Calculated properties

Ir Σ3(111) with H_i at each of GB sites 2 and 3 (2× cell) | DFT (r2SCAN) | per-defect segregation energy -0.45 eV | grain boundary excess energy -0.95 J/m2 | excess free volume 0.604 Å
oxidative addition of the H3Si–SiH3 bond to CCl(NH2) | CCSD(T) at the basis limit | ΔE‡ for insertion 40.31 kJ mol⁻¹ | overall reaction energy -199.98 kJ mol⁻¹ | ET − ES of the attacking species 182.76 kJ mol⁻¹
Si-site P impurity in the amorphous overlayer of Ti0.50(Si,Ge)0.50/Si0.5Ge0.5 contact sample #15 (site #2, neighbors Ti ×1, Ge ×2, Si ×2) | r²SCAN (VASP, unrelaxed, k points: 2) | segregation energy ΔE_seg vs. bulk -0.52 eV | n-SBH change -0.225 eV
(510) Σ13 coincidence-site-lattice boundary of tungsten with an interstitial silicon atom in hole 3 | DFT (r2SCAN) | per-defect segregation energy -0.1 eV | grain boundary excess energy 2.41 J/m2 | excess free volume 0.820 Å
2-fold supercell of the iridium Σ3(111) grain boundary containing interstitial boron at position 1 | r²SCAN (CP2K, on a learned potential's structure, mesh ang: 28, transmission mesh ang: 130) | resistance-area product 0.456 fΩ m²
Σ5(310) grain boundary in copper with oxygen segregated to interstitial site 1 | r²SCAN (VASP, on a learned potential's structure, cutoff ev: 450, mesh ang: 32) | per-defect segregation energy -1.04 eV | grain boundary excess energy 0.14 J/m2
Li hopping along O-Si⁴⁺-O at a Si(001)/SiO2 interface, model B (around 22: Si-O-Si 150° and 152°) with charge +1 | r²SCAN (CP2K, on a learned potential's structure, repeats: 2x2x1) | E_final − E_initial for the jump -0.470 eV
(11-23) grain boundary in Ru with its roomy atom taken out and O for its tight atom | r²SCAN (VASP, on a learned potential's structure, cutoff ev: 450, mesh ang: 32, semicore: True) | per-defect segregation energy -1.25 eV | grain boundary excess energy 2.07 J/m2